Calculated properties

Calculations on Sc substituting for Al at the unstable stacking fault for [001] slip on the (110) plane of RuAl (Pm-3m) with DFT-r2SCAN (remark: this method probably overstates the magnetism) yield a magnetic moment of Sc (on the site nearest the fault plane) of 0.02 μB and a magnetic moment of Sc (far from the fault) of 0.00 μB.